Calculated properties

3C-SiC (F-43m), B on C's site next to B on C's site, 3C polytype, charge +1, spin 1/2, about Cs symmetry, nucleus: Si with 2 C at 1.83 to 1.84 Å and 2 B at 1.98 Å, 1.98 Å from the atom with the most spin
functional: HSE06 hybrid DFT
remark: probably depends on the cell's size; the isotropic part lacks core polarization
²⁹Si isotropic hyperfine coupling constant: 13.2 MHz
anisotropic HF interaction constant b for ²⁹Si (defined by A∥ = a + 2b): 3.86 MHz

c-silicon, Ti interstitial defect, charge 0, spin 1, about C3v symmetry, nucleus: Si with 4 Si at 2.35 to 2.36 Å, 4.52 Å from the atom with the most spin, mean of 3 alike
functional: DD-PBE0 on HSE06 geometries
remark: the ground state is unsure; the isotropic part lacks core polarization
²⁹Si isotropic hyperfine coupling constant: 6.14 MHz
anisotropic HF interaction constant b for ²⁹Si (defined by A∥ = a + 2b): -0.14 MHz

β-silicon nitride (#176), defect pair of a Hf dopant on a Si site and an Al dopant on a Si site, charge 0, spin 1/2, about Cs symmetry, nucleus: Si with 4 N at 1.69 to 1.77 Å, 3.39 Å from the atom with the most spin, mean of 2 alike
functional: r²SCAN on HSE06 geometries
remark: the isotropic part lacks core polarization
²⁹Si isotropic hyperfine coupling constant: 5.43 MHz
anisotropic HF interaction constant b for ²⁹Si (defined by A∥ = a + 2b): -0.48 MHz

HfSiO4 (hafnium orthosilicate) (#141), defect pair of a P dopant on a Si site and a La dopant on a Hf site, charge -1, spin 1/2, about C1 symmetry, nucleus: Si with 4 O at 1.62 to 1.63 Å, 3.29 Å from the atom with the most spin
functional: r²SCAN on HSE06 geometries
remark: this charge is never the stable one; the isotropic part lacks core polarization
²⁹Si isotropic hyperfine coupling constant: 1.30 MHz
anisotropic HF interaction constant b for ²⁹Si (defined by A∥ = a + 2b): -0.66 MHz